compound	space group	system	method	electron affinity (EA) [eV]
LiMo2SbO8	C2/c	(20-1) surface, ending in O over half a plane of Sb and 2 O, from the bulk band edges	r2SCAN	5.05
TaVO5	Pnma	(011) surface, ending in O over half a plane of O and V, from the bulk band edges	HSE06	6.60